Simulation summary

SCAN+rVV10 run on InGa₃PBi₃ (Pmm2) finished: density of states within about 0.2 eV of the Fermi energy = 0.127 states/eV per atom
MS-PBEl run on CaCrCoC₂ (I-4m2) finished: density of states within about 0.2 eV of the Fermi energy = 0.383 states/eV per atom, spin polarization ratio near the Fermi energy = 13.27 %, maximum local spin moment = 1.477 μ_B
r²SCAN run on Hf4Ni3Au (Pm) finished: density of states within about 0.2 eV of the Fermi energy = 0.588 states/eV per atom
r2SCAN+D3(BJ)-ATM run on TiPt2S2Se4 (P3m1), at 1.5 GPa finished: density of states within about 0.2 eV of the Fermi energy = 0.231 states/eV per atom
WC run on B2 CoSi, under uniaxial strain of +1.6% in the [001] direction, other dimensions fixed finished: density of states within about 0.2 eV of the Fermi energy = 0.865 states/eV per atom, mean Fermi velocity ⟨vF⟩ = 2.565 10⁵ m/s, spin polarization ratio near the Fermi energy = -55.53 %, maximum local spin moment = 0.518 μ_B
PBEsol run on Rh₂NiAl₄ (R-3m) finished: density of states within about 0.2 eV of the Fermi energy = 0.295 states/eV per atom, modulus of rigidity (Hill average) = 77.34 GPa, aggregate Young's modulus Y (VRH) = 200.5 GPa, elastic stiffness c11 = 280.9 GPa, elastic stiffness c12 = 116.6 GPa, elastic stiffness c13 = 107.3 GPa
rev-vdW-DF2 run on HfTiSe₄ (C2/m) finished: density of states within about 0.2 eV of the Fermi energy = 0.221 states/eV per atom
LDA run on HfZrZn₂Ga₄ (I4/mmm) finished: density of states within about 0.2 eV of the Fermi energy = 0.279 states/eV per atom
HSE06 run on Ta₂Ru₄CoNi (P4/mmm), uniaxial strain ε = -1% along [001] finished: density of states within about 0.2 eV of the Fermi energy = 0.604 states/eV per atom
MN12-SX run on HfZrTaSe6 (P3m1) finished: density of states within about 0.2 eV of the Fermi energy = 0.243 states/eV per atom
r²SCAN run on Ba₂Pd₃SiZn₄ (C222) finished: density of states within about 0.2 eV of the Fermi energy = 0.335 states/eV per atom
PBEsol run on Cu₂In₃Bi (Fmm2) finished: density of states within about 0.2 eV of the Fermi energy = 0.394 states/eV per atom